Simulation summary

| compound | symmetry | system | theory | remark | result |
|---|---|---|---|---|---|
| Pt2AgS4 | P2/m | As-for-S substitution (As_S) (next to 2 Ag and 2 Pt), 1 out of 16 | PBEsol+SOC | doubtful: the moment doesn't fit the electron count, so bands are partly filled on this k-mesh | total spin magnetic moment of the cell 0.768 μ_B; maximum local spin moment 0.179 μ_B; largest orbital moment magnitude on any atom 0.010 μ_B |
| Pd7InSb2 | I4/mmm | (100) surface, film thickness 8.0 Å | DFT (r2SCAN) | - | nearest-neighbor distance averaged over all atoms 2.648 Å; extent of the slab's atomic coordinates along the surface normal 6.229 Å; minimum nearest-neighbour distance 2.561 Å |
| Ca2Zn7In | P-4m2 | Ni substituting for Zn (site 3 of 5), 7.14% Ni | DFT-PBEsol | - | density of states within about 0.4 eV of the Fermi energy 0.475 states/eV per atom |
| Cs4BeP2 | R-3m | neutral Cs vacancy defect (Vac_Cs) (16-fold site), 28-atom simulation cell, with respect to the elemental phases | mBEEF | doubtful | formation energy 1.52 eV |
| LaPtSi | Fdd2 | - | DFT-PBEsol | - | mean atomic volume 21.6 Å³ per atom |
| BaCuAs | P63/mmc | neutral As vacancy, 24-atom cell, from the pure elements | DFT-PBEsol | - | formation energy 3.36 eV |
| TiSn3S6Se2 | R-3m | Sb-for-Se substitution (Sb_Se), 1 out of 4 | DFT-PBEsol | - | calculated E_gap (HOMO-LUMO) 0.000 eV |
| Sc2AgGa2 | P4/mbm | neutral H interstitial (H_i), 30-atom simulation cell, with respect to the elemental phases | r2SCAN+D3(BJ) | - | formation energy -0.46 eV |
| Cd4SnSe5 | C2/m | Al substituting for Cd (site 1 of 2), 1 in 12 | hybrid DFT (HSE06) | - | density of states within about 0.4 eV of the Fermi energy 0.072 states/eV per atom |
| In4Al3As2Sb5 | Cm | Sn-for-Al substitution (Sn_Al) (next to 4 Sb), 1 out of 9 | r2SCAN+SOC | doubtful: it includes the strain energy of another functional's geometry | substitution energy E_sub 1.12 eV |
| Ba4Zn2AgAl | Pmm2 | - | DFT (r2SCAN) | - | mean atomic volume 35.9 Å³ per atom |
| Rb2PdF2Cl2 | Pmm2 | Ba substituting for Rb (site 2 of 2), 1 in 8 | DFT (r2SCAN) | - | total spin magnetic moment of the cell 1 μ_B; maximum local spin moment 0.180 μ_B |
| CuSbSe | Pnma | neutral Sb vacancy, 24-atom cell, from the pure elements | DFT (LDA) | doubtful: it includes the strain energy of another functional's geometry | formation energy 1.42 eV |
| SrAuAg | P-6m2 | (11-20) surface, film thickness 11.8 Å | DFT (r2SCAN) | doubtful | work function 3.33 eV |
| La4SnSbSe2 | P2/m | neutral antisite Sb on the Se sublattice (Sb_Se) (site 2 of 2), supercell of 32 atoms | DFT (r2SCAN) | - | mean radial shift ⟨Δr⟩ of the defect's first neighbours (negative if inward) 0.038 Å; maximum change in position of a host atom 0.045 Å |
| Hf3VZn8 | Cm | Ga-for-Zn substitution (Ga_Zn) (site 2 of 4), 1 out of 24 | DFT (r2SCAN) | - | density of states within about 0.4 eV of the Fermi energy 0.467 states/eV per atom; spin polarization ratio near the Fermi energy -8.91 %; total spin magnetic moment of the cell 4.115 μ_B; maximum local spin moment 2.618 μ_B |
| Mg2ScCu | C2/m | Cd substituting for Mg (12-fold site), 1 in 16 | DFT-PBEsol | - | substitution energy E_sub -0.43 eV |
| MnFe4Ni5 | P4/m | (110) surface, film thickness 11.7 Å | hybrid DFT (HSE06) | - | total magnetic moment per atom 2.02 μ_B/atom |
| TiTaO4 | P21/c | (010) surface, film thickness 9.4 Å | DFT-PBEsol | doubtful | ionisation energy 4.44 eV |
| Nb5Fe | Cmmm | (100) surface, film thickness 4.5 Å | DFT-PBEsol | - | work function 4.39 eV |
| WMo5Co7 | R3m | Ta substituting for W, 1 in 4 | DFT (r2SCAN) | - | density of states within about 0.4 eV of the Fermi energy 1.061 states/eV per atom; spin polarization ratio near the Fermi energy -21.54 %; total spin magnetic moment of the cell 45.82 μ_B; maximum local spin moment 1.863 μ_B |
| TiGe2O6 | C222 | - | hybrid DFT (HSE06) | doubtful: it includes the strain energy of another functional's geometry | TiO2–GeO2 mixing energy (P6222 endmembers as reference) -18.67 meV per atom |
| Cs2HgF6 | Fm-3m | neutral Cs self-interstitial (Cs_i), supercell of 36 atoms | DFT-PBEsol | - | maximum change in position of a host atom 0.686 Å |
| Co2GaGe2 | P-3m1 | (0001) surface, film thickness 9.4 Å | DFT (LDA) | - | density of states within about 0.2 eV of the Fermi energy 0.533 states/eV per atom |